{"formula": "perovskite BaTiO3 with 2 interstitial H and 1 Ba vacancy in 8 formula units", "case": "lowest arrangement found, stress-free, space group P1", "xc": "DD-PBE0 on r2SCAN+rVV10 geometries", "remark": "not checked against measurements", "computed band gap [eV]": 3.82}